[LDA] Na2Zn3Te4 [P-43m]: elastic constant C44 = 6.34 GPa
[MACE-MPA-0 (machine-learned potential)] NiAgPt2 [R-3m]: elastic constant C44 = 45.66 GPa, Poisson's ratio (Hill average) = 0.350, longitudinal speed of sound in a polycrystal = 4.184 km/s, transverse speed of sound in a polycrystal = 2.012 km/s, elastic Debye temperature = 273.1 K
[SevenNet-l3i5 (machine-learned potential)] hexagonal CdIn2HfO6 [P-6m2]: elastic constant C44 = 38.25 GPa
[MACE-MPA-0 (machine-learned potential)] hexagonal Mg2Pd [P6_222]: elastic constant C44 = 16.02 GPa, Poisson's ratio (Hill average) = 0.331, longitudinal speed of sound in a polycrystal = 4.683 km/s, transverse speed of sound in a polycrystal = 2.355 km/s, elastic Debye temperature = 293.1 K
[SevenNet-0+D3(BJ) (machine-learned potential)] tetragonal HfZrGeTiO8 [I-4]: elastic constant C44 = 50.35 GPa
[PBEsol] Ga2AlSbAs2 [P3m1]: elastic constant C44 = 31.40 GPa, Poisson's ratio (Hill average) = 0.264, Vickers hardness (empirical estimate) = 5.175 GPa, longitudinal speed of sound in a polycrystal = 4.675 km/s, transverse speed of sound in a polycrystal = 2.648 km/s, elastic Debye temperature = 300.6 K
[SevenNet-l3i5 (machine-learned potential)] CoNi2SO6 [R3]: elastic constant C44 = 29.65 GPa
[PBEsol] cubic LiCa2Ga [Fm-3m]: elastic constant C44 = 30.22 GPa, Poisson's ratio (Hill average) = 0.203, longitudinal speed of sound in a polycrystal = 4.885 km/s, transverse speed of sound in a polycrystal = 2.983 km/s, elastic Debye temperature = 333.1 K